With PET-OMAD-S (machine-learned potential), we obtain for the (11-20) surface plane of strontium telluride SrTe (space group P6_3/mmc) (11.5 Å thin film) a surface energy γ of 0.56 J/m^2.

Calculations on the (100) surface of K2CdGeO4 (space group I-4) (14.7 Å film) with r2SCAN yield an ionization potential (IP) of 5.83 eV.

With HSE06, we obtain for the (100) surface plane of cesium gold germanide Cs3AuGe4 (space group Pmmn) (14.2 Å thin film) a computed minimum direct band gap of 0.927 eV.

Calculations on a neutral copper-on-nickel antisite defect (CuNi) in Ni-Cu compound Ni2Cu7 (space group P-62m) (Ni-rich environment, 27 atoms per supercell) with PBEsol yield a formation enthalpy of -0.22 eV.

With SevenNet-l3i5 (machine-learned potential), we obtain for ordered Ba0.5Sr0.5WO4 (space group I-4m2) (remark: without LO-TO splitting) a highest-frequency Γ mode without LO–TO splitting of 904 cm^-1.

With r2SCAN, we obtain for the Rh-Co compound RhCo (space group P4mm) (remark: doubtful: it includes the strain energy of another functional's geometry) a heat of formation of 0.04 eV per atom.

With PBEsol, we obtain for the magnesium palladium oxide MgPdO3 (space group R-3) a Debye temperature ΘD from the average sound velocity of 552.9 K.

With r²SCAN+SOC, we obtain for the Ti-Nb compound TiNb4 (space group I4/m) an average volume per atom of 17.8 Å³/atom.

Calculations on a neutral indium-on-rhodium antisite defect (InRh) in Sr-Rh-Zn-In compound SrRhZnIn (space group R3m) (32-atom cell, μi = μi(pure element)) with SOGGA11 (remark: doubtful: it includes the strain energy of another functional's geometry) yield a formation enthalpy of 1.09 eV.

Calculations on a neutral Mn vacancy (site 1 of 2) in Mn2Ni (space group Pnma) (24-atom cell) with PBEsol (remark: doubtful) yield a DOS within ~0.4 eV of EF of 1.020 states/eV per atom, a spin polarization near the Fermi level of 3.10 %, a total spin moment ms of the cell of 9.092 μB and a highest spin magnetic moment among all atomic sites of 2.677 μB.

With r²SCAN+D3(BJ)-ATM, we obtain for the titanium vanadium nitride TiV2N (space group P4/nmm) an average volume per atom of 11.5 Å³/atom.

Calculations on the iridium germanide IrGe4 (space group C2/c) with mTASK yield a DOS within ~0.4 eV of EF of 0.264 states/eV per atom.